First-principles data

crystal; space group; system; functional; result; lab value
CoPdSi2; P21; (100) surface, 9.2 Å film; GGA-PBEsol; γ_surf 1.12 J/m²; -
rock-salt barium monoselenide; Fm-3m; (0 0 1) slab, 13.3-Å-thick slab; PBE0@PBE; calculated direct band gap 3.523 eV; bulk BaSe (NaCl type, Fm-3m): smallest direct gap = 3.66 eV (single crystal, 2 K, direct gap at X point)
NiAs-type nickel monotelluride; P6_3/mmc; (11-20) slab, 6.0-Å-thick slab; GGA-PBE; DOS within ~0.4 eV of E_F 0.764 states/eV per atom; -
SnSiO4; Cmmm; -; rigid-ion Morse (force field); average volume per atom 10.1 Å^3/atom; -
Cs4SnGeI12; R-3m; -; GGA-PBEsol; average volume per atom 41.6 Å^3/atom; -
indium(II) sulfide (InS); C2/m; nanosheet, 5 layers thick; r2SCAN+D4; direction-averaged hole mass m_h (harmonic mean) 0.811 m_0; -
NaTl-type LiZn; Fd-3m; Cd substituting for Zn, 1 in 16; GGA-PBEsol; "lattice constant a 6.100 Å; average distance from the dopant site to its 8 nearest neighbors 2.725 Å; per-atom volume change ΔV/V_0 1.920 %"; -
TiAsCl; -; neutral Ti-on-Cl antisite in a sheet, 36-atom cell; GGA-PBEsol; "vertical distance between the top and bottom atoms 3.452 Å; mean outward NN displacement Δr around the defect 0.758 Å; maximum displacement of a host atom from its unrelaxed position 0.760 Å"; -